tetragonal Ba₂Zn [I4/mmm] was studied in DFT-PBEsol, where its volume equals 40.2 Å³/atom. Within MS-PBEl, orthorhombic InAl₃P₂As₂ [Amm2] is found to have a volume of 23.3 Å³/atom. Ag4Sc4CdIn3Al4 [Immm] was studied in DFT-PBEsol, where its volume equals 18.8 Å³/atom. Within DFT (r2SCAN), SrCuInSe3 [Cmcm] is found to have a volume of 23.6 Å³/atom. monoclinic Mn₂Hf₂ZrS₈ [C2] was studied in DFT-PBEsol, where its volume equals 20.2 Å³/atom. orthorhombic Pb₂Si₂GeC₃ [Amm2] was studied in PET-MAD-S 1.6 (machine-learned potential), where its volume equals 17.3 Å³/atom. Within DFT-PBEsol, triclinic Cs₃RbHg₄ [P1] is found to have a volume of 44.7 Å³/atom. monoclinic Ag₄Hg₂Sn₂Se₃STe₄ [Cm] was studied in DFT-PBEsol, where its volume equals 29.6 Å³/atom. tetragonal BaCuSeF [P4/nmm] was studied in DFT-PBEsol, where its volume equals 19.6 Å³/atom. Within PET-OMat-S (machine-learned potential), orthorhombic YZn₂Ga₂ [Fmmm] is found to have a volume of 18.6 Å³/atom. tetragonal BaIn₂Te₄ [I422] was studied in DFT-PBEsol, where its volume equals 36.1 Å³/atom. Within EAM (force field), rhombohedral NiAl₆ [R-3] is found to have a volume of 15.9 Å³/atom. Within PET-OMat-S (machine-learned potential), orthorhombic Rb₂CuAgHfTe₄ [C222] is found to have a volume of 34.6 Å³/atom. CdAl4SbAsP2Se [Pm] was studied in PET-OMAD-S (machine-learned potential), where its volume equals 23.8 Å³/atom. rhombohedral Ca₄Pt₂Pd [R-3m] was studied in PET-OMat-S (machine-learned potential), where its volume equals 24.5 Å³/atom. hexagonal Zr₆Ni₂Li₃CuAl₆ [P-6] was studied in DFT-PBEsol, where its volume equals 16.4 Å³/atom.